DFT results

At the B2GP-PLYP-D3(BJ)//ωB97X-D3(BJ) level, the gas-phase dissociative ionization e⁻ + BCl2(Me-amd) → BCl2⁺ + Me-amd + 2 e⁻ (Me-amd: N,N'-dimethylacetamidinato) (remark: not checked against measurements) shows a thermochemical onset at 0 K of 12.71 eV.
According to optB88-vdW//rev-vdW-DF2, COH* dissociation into OH* and C* on the Si-terminated Mo5Si3(110) surface (remark: the same calculation in rev-vdW-DF2 missed its lab check) has an energy barrier for the surface reaction from the adsorbed initial state of 1.18 eV.
At the PBEsol ΔSCF on r2SCAN+rVV10 geometries level, a Cl atom (in Cl2Si; bonded to Si; one of 2 alike) of reacted SiH2Cl2 (split into Cl2Si (on Co) and 2 × H (on Co)) on clean (0001) surface of cobalt (surface concentration Γ = 1.19 nm⁻²) (remark: not checked against measurements; other products may be lower) shows a ΔBE(Cl 2p3/2) vs. Cl bonded to Si in SiH2Cl2(g) (adsorbate-free surface work function Φ added) of -2.37 eV.
At the r2SCAN+rVV10 level, a single W adatom at an A step (with a square microfacet) of Ru(0001) (remark: the adatom is metastable, as it's lower once it enters or rearranges the surface; the slab's magnetism may be an artefact) shows a relative energy of the lower-edge step site (terrace = 0) of -1.293 eV.
According to DFT-r2SCAN, the Σ9 (111)/(-1-15)[1-10] asymmetric tilt grain boundary in diamond-cubic Si (remark: not checked against measurements) has a GBE (grain boundary energy) of 0.729 J m-2 and an excess volume per unit area of 0.13 Å.
At the r2SCAN+rVV10//rev-vdW-DF2 level, adsorbed layer of Cl atoms on Si-terminated NiSi2(111) (A = 1.15 nm²) (remark: not checked against measurements; the surface itself rearranges; may be far too high, as forms that rebuild the surface were set aside) shows an average formation energy per adsorbate at a coverage of 12.2 nm⁻², relative to gas-phase Cl2 of -1.61 eV and an average formation energy per adsorbate at a coverage of 13.0 nm⁻², relative to gas-phase Cl2 of -1.43 eV.
According to r2SCAN+rVV10, Mo-site B in 2H-MoS2 (remark: the spin is unsure) has a no. of unpaired electrons for defect charge 0 of 1, a no. of unpaired electrons for defect charge -2 of 1, a B site-projected magnetic moment inside the PAW augmentation sphere, defect charge 0 of 0.00 Bohr magnetons and a B site-projected magnetic moment inside the PAW augmentation sphere, defect charge -2 of 0.01 Bohr magnetons.
At the r2SCAN+SOC level, BaAg5 (P6/mmm) (remark: not checked against measurements) shows an AFS (sum of spin-up and spin-down) of 20.7 Å⁻², a Fermi velocity averaged over the Fermi surface of 7.73 ×10⁵ m/s and a N(EF) of 0.603 states/(eV atom).
According to r2SCAN-D4//ωB97X-D3(BJ), gaseous NiOF (name: fluorooxonickel) (remark: not checked against measurements) has an EA (vertical) of 2.99 eV, an EA (adiabatic) of 3.00 eV and a vertical photodetachment energy of the anion of 3.11 eV.
According to rev-vdW-DF2, subsurface interstitial F under the Al/Rh-terminated RhAl(110) surface (1.3 F atoms/nm², most stable site 2.15 to 4.3 Å deep) (remark: this method missed its lab check on pure metals) has an E_abs of F (gas ref. HF − 0.5 H2, exothermic negative) of 3.62 eV.
According to scalar-relativistic ωB97M-V, an isolated neutral Ti–Ag atom pair (lowest state identified, atoms colliding head-on, vs. initial relative kinetic energy) (remark: not checked against measurements) has a distance of closest approach at 1 eV of 2.012 Å, a distance of closest approach at 3 eV of 1.852 Å, a distance of closest approach at 10 eV of 1.590 Å, a distance of closest approach at 30 eV of 1.330 Å, a distance of closest approach at 100 eV of 1.052 Å and a distance of closest approach at 300 eV of 0.816 Å.
According to DFT-PBEsol, HfO2 in the tetragonal P42/nmc structure with Ba replacing 3.12% of the cations, charge-balanced by vacancies on 1.56% of the O sites (film constrained in plane to the (111) net of the polar phase, biaxially strained by +3%, own lowest-energy orientation, alloy modeled by one Hf31BaO63 SQS) (remark: the same calculation in r2SCAN+rVV10 missed its lab check; the tetragonal cell is distorted, and is tetragonal only on average) has a ΔE vs. polar Pca21 film of 9.7 meV per formula unit.
According to HSE06 on r2SCAN geometries, an O atom (bonded to 3 Ga at 1.80 to 1.88 Å) in amorphous Ga2O3 (defect-free, quenched sample 1) (remark: such values missed their lab check; a learned potential made the glass) has a ¹⁷O quadrupole coupling constant (C_Q) of 5.63 MHz.
According to HSE06 on r2SCAN+rVV10 geometries, wz-AlN:Ca,Si with 8.33% Ca and 8.33% Si as percentages of all cation sites ((0001)-oriented film at +3% biaxial strain, single Al40Ca4Si4N48 special quasirandom structure, lowest unconstrained polarization-switching path found for 48 formula units) has a calculated bandgap energy (at the transition state) of 3.98 eV.
At the HSE06 ΔSCF on r2SCAN+rVV10 geometries level, a C atom (in C2H6N; bonded to 3 H and N, and to La of the surface) of the adsorbed product of the step SiMe3(NMe2) → SiMe3* + NMe2* on bare hexagonal La2O3(0001) (coverage 0.83 per nm²) (remark: its lab check passed, but had no case like this; the product may have lower forms; a little less sure, as it converged slowly) shows a C 1s core-level binding energy (CLBE, from the surface's pre-adsorption vacuum level, aligned to one measured peak) of 290.34 eV.
According to optB88-vdW//rev-vdW-DF2, Hf–NH2 bond cleavage in adsorbed Hf(NH2), giving Hf* + NH2*, on Hf/N-terminated HfN(100) (remark: the same calculation in rev-vdW-DF2 missed its lab check; the program warned about an electronic state) has an energy barrier for the surface reaction from the adsorbed initial state of 1.16 eV.